Simulation summary

With DFT (r2SCAN), we obtain for As solute atom at the Σ9 (114) symmetric tilt grain boundary about the [11̄0] axis in body-centred cubic Mo (solute swapped for a Mo atom 1.5 Å from the plane of the boundary, one per 0.84 nm² of boundary area) (remark: this method missed its lab check) a segregation energy from a substitutional site in bulk Mo (negative if bound) of -1.04 eV.